First-principles data

ZrGeSiO6 (P2) / PBE / enthalpy of formation: -2.48 eV per atom
Pd8In3Bi (P-6m2) / PBE / enthalpy of formation: -0.39 eV per atom
HgZnO2 (Cmmm) / rSCAN (remark: doubtful: it includes the strain energy of another functional's geometry) / enthalpy of formation: -0.93 eV per atom
AuGaAlSb3 (Imm2) / PW91 / enthalpy of formation: 0.00 eV per atom
ZrWSi (Ima2) / RPBE / enthalpy of formation: -0.40 eV per atom
HfTiWN3 (P3m1) / PET-OMAD-S (machine-learned potential) / enthalpy of formation: -1.28 eV per atom
Si5C4Ge (R3m) / PET-OMAD-S (machine-learned potential) (remark: doubtful: it includes the strain energy of another functional's geometry) / enthalpy of formation: -0.03 eV per atom
MgLa2Co4Ge4 (Cmcm) / PBE / enthalpy of formation: -0.56 eV per atom
ordered HTa0.5Nb0.5O3 (R-3) / r2SCAN / enthalpy of formation: -2.10 eV per atom
InGaScAlS6 (R3) / PBEsol / enthalpy of formation: -1.01 eV per atom
MgSnO3 (R3m) / PW91 (remark: doubtful: it includes the strain energy of another functional's geometry) / enthalpy of formation: -1.72 eV per atom
PbSrTi2O6 (Pmm2) / PBE (remark: doubtful) / enthalpy of formation: -2.73 eV per atom
ordered KTa0.5Nb0.5O3 (P4/mmm) / LAK (remark: doubtful: it includes the strain energy of another functional's geometry) / enthalpy of formation: -2.88 eV per atom
Pb2SnTiO6 (Pmm2) / LDA / enthalpy of formation: -2.24 eV per atom
Li2CoV3O10 (Pm) / PBE+U / enthalpy of formation: -2.15 eV per atom
orthorhombic LaTaO4 / MACE-MPA-0 (machine-learned potential) / enthalpy of formation: -3.43 eV per atom